First-principles data

sapphire (Al₂O₃), Hf substituting for Al complexed with a vacant Al site, charge -3, spin 1/2, about C1 symmetry, nucleus: Al with 6 O at 1.81 to 2.00 Å, 3.42 Å from the atom with the most spin
functional: PBEsol on HSE06 geometries
remark: the isotropic part lacks core polarization
isotropic ²⁷Al hyperfine coupling a: 10.3 MHz
axial ²⁷Al hyperfine coupling b (A∥ = a + 2b): 0.80 MHz

w-AlN, Mg substituting for Al complexed with Zr substituting for Al, charge -1, spin 1/2, about Cs symmetry, nucleus: Al with 4 N at 1.84 to 1.90 Å, 3.25 Å from the atom with the most spin, mean of 2 alike
functional: r2SCAN on HSE06 geometries
remark: the isotropic part lacks core polarization
isotropic ²⁷Al hyperfine coupling a: 16.1 MHz
axial ²⁷Al hyperfine coupling b (A∥ = a + 2b): 1.27 MHz